First-principles data

- amorphous phase of In-Ga-Zn-O with 1:2:1 cation stoichiometry, O atom (bonded to 1 In and 2 Ga at 1.84 to 2.14 Å), pristine structure from quench run 3: HSE06 on r2SCAN geometries (remark: such values missed their lab check; a learned potential made the glass) NQCC C_Q for ¹⁷O 5.02 MHz
- amorphous In-Ga-Zn oxide (In:Ga:Zn = 1:3:2), O atom (bonded to 1 In, 1 Ga and 1 Zn; 2.83 Å from the defect) at an O vacancy (charge 0; the missing O was bonded to 2 In, 1 Ga and 1 Zn; nearest metals In at 1.8 Å, In at 1.9 Å, Ga at 2.2 Å, Zn at 2.5 Å and Ga at 3.6 Å): HSE06 on r2SCAN geometries (remark: such values missed their lab check; a learned potential made the glass) NQCC C_Q for ¹⁷O 4.90 MHz
- amorphous phase of In-Ga-Zn-O with 5:1:6 cation stoichiometry, O atom (bonded to 2 In and 1 Zn; 3.53 Å from the defect) at an O vacancy (charge 0; the missing O was bonded to 2 In and 2 Zn; nearest metals In at 1.6 Å, Zn at 1.8 Å, Zn at 2.1 Å, In at 2.3 Å and Ga at 3.7 Å): r2SCAN meta-GGA (remark: such values missed their lab check; a learned potential made the glass) NQCC C_Q for ¹⁷O 4.71 MHz, electric field gradient asymmetry parameter 0.55
- glassy InGaZnO4, O atom (bonded to 1 In, 1 Ga and 1 Zn; 3.75 Å from the defect) at interstitial H (charge +1; as a hydroxyl; nearest metals Ga at 2.5 Å, Zn at 2.5 Å, Zn at 2.5 Å, Zn at 2.6 Å and Ga at 3.0 Å): r2SCAN meta-GGA (remark: such values missed their lab check; a learned potential made the glass) NQCC C_Q for ¹⁷O -2.67 MHz, electric field gradient asymmetry parameter 0.78
- amorphous phase of In-Ga-Zn-O with 1:1:2 cation stoichiometry, O atom (neighbours Zn at 1.90 Å (which has 3 O), Zn at 1.98 Å (4 O), Zn at 2.00 Å (4 O), In at 2.24 Å (6 O); 2.55 Å from the defect) at an O vacancy (charge +2; the missing O was bonded to 2 In and 2 Zn; nearest metals Zn at 2.1 Å, In at 2.1 Å, In at 2.5 Å, Zn at 2.7 Å and Zn at 3.3 Å): HSE06 on r2SCAN geometries (remark: such values missed their lab check; a learned potential made the glass; the sign means little, as η is near 1) NQCC C_Q for ¹⁷O -1.66 MHz, electric field gradient asymmetry parameter 0.94
- amorphous phase of In-Ga-Zn-O with 3:1:2 cation stoichiometry, O atom (bonded to 2 In and 2 Zn; 3.54 Å from the defect) at an O vacancy (charge +2; the missing O was bonded to 3 In; nearest metals In at 2.1 Å, In at 2.2 Å, In at 2.6 Å, In at 2.7 Å and Zn at 3.6 Å): LAK on r2SCAN geometries (remark: such values missed their lab check; a learned potential made the glass) NQCC C_Q for ¹⁷O -1.93 MHz
- amorphous phase of In-Ga-Zn-O with 2:1:3 cation stoichiometry, O atom (bonded to 1 In, 1 Ga and 2 Zn; 2.99 Å from the defect) at interstitial H (charge -1; as H on metal; nearest metals Zn at 1.6 Å, Zn at 1.9 Å, Zn at 2.8 Å, Zn at 3.0 Å and In at 3.1 Å): HSE06 on r2SCAN geometries (remark: such values missed their lab check; a learned potential made the glass; the structure isn't a minimum in HSE06; usually not the lowest form at this charge) NQCC C_Q for ¹⁷O -3.93 MHz
- amorphous phase of In-Ga-Zn-O with 2:1:2 cation stoichiometry, O atom (bonded to 2 In and 2 Zn at 1.94 to 2.45 Å), pristine structure from quench run 1: HSE06 on r2SCAN geometries (remark: such values missed their lab check; a learned potential made the glass; the sign means little, as η is near 1) NQCC C_Q for ¹⁷O 0.90 MHz